formula, space group, case, theory, result
K4U3O10, I4/mmm, -, r²SCAN, Li intercalation capacity 26 mAh/g
Rb2SnP2, "Ibam, #72", -, r²SCAN, computed band gap Eg 1.64 eV
Cs2NaGdI6, "Fm-3m, #225", (100)-oriented surface, r²SCAN, surface formation energy 0.14 J m-2
Ba3GeO5, "P4/ncc, #130", -, r²SCAN, ε∞ (r2SCAN) 3.65